Simulation summary

optB88-vdW//r²SCAN+rVV10 predicts that methoxo(methyl)bis(methylcyclopentadienyl)hafnium adsorbed on amorphous HfO2 with 6.7 OH/nm² (1.19 nm² cell) (remark: not checked against measurements; one patch of a glass that a learned potential made) has an E_ads of the molecule (negative = bound) of -1.71 eV.
r2SCAN predicts that a Zn atom (bonded to 4 O; 3.25 Å from the defect) at interstitial H (charge -1; as H on metal; nearest metals Zn at 1.6 Å, In at 1.9 Å, Zn at 2.9 Å, In at 3.1 Å and Ga at 3.2 Å) in amorphous InGaZnO4 (cooled at 270 K/ps) (remark: such values missed their lab check; a learned potential made the glass; usually not the lowest form at this charge) has an electric quadrupole interaction constant C_Q(⁶⁷Zn) of 32.7 MHz and an asymmetry η_Q of the quadrupole coupling tensor of 0.49.
transition-state theory on ωB97M-V//r²SCAN+rVV10 predicts that the ligand transfer F* + HCl → Cl* + HF, which hands Cl to a top Zr atom (originally bonded to 6 F) on beta-ZrF4 (-111) (1.80 nm² cell) (remark: r2SCAN+rVV10 missed its lab check on barriers; the products lie above the transition state) has a base-10 logarithm of the forward rate per unoccupied site in s⁻¹, from the gas at 1 Torr, 150 °C of -1.3, a base-10 logarithm of the forward rate per unoccupied site in s⁻¹, from the gas at 1 Torr, 250 °C of -0.6, a base-10 logarithm of the forward rate per unoccupied site in s⁻¹, from the gas at 1 Torr, 350 °C of -0.1, a log10 of the surface reaction rate constant in s⁻¹ at 150 °C, from the adsorbed state of 3.9, a log10 of the surface reaction rate constant in s⁻¹ at 250 °C, from the adsorbed state of 5.4 and a log10 of the surface reaction rate constant in s⁻¹ at 350 °C, from the adsorbed state of 6.4.
r²SCAN-D4/SMD//B3LYP-D4 gives the aqueous cleavage of the Ti-N bond of Ti(NH2)3-NHTi(NH2)3 (a cluster model of a nitrogen-rich nitride of Ti) by HF (3 further explicit waters, etchant at 1 mol/L, a path on which the metal first binds the new group) (remark: this method missed its lab check; the metal has fewer neighbors than in many solids, so may react far more easily than its film; the metal may hold too few waters; ωB97M-V's barriers on metals are below measured ones; forms with a further bridge, which can be much lower, were left out) a Gibbs energy of activation at 25 °C taken as the largest increase from the reactants or any preceding minimum on or off the reaction path of 39.5 kJ mol⁻¹ and a log10 of the Eyring rate constant per bond (s⁻¹) at 25 °C and 1 M etchant of 5.9.